Computed values

Li2S7SrTa2 in I4/mmm, no. 139 | DFT (r2SCAN) (remark: doubtful: it includes the strain energy of another functional's geometry) | formation energy per atom -1.33 eV atom⁻¹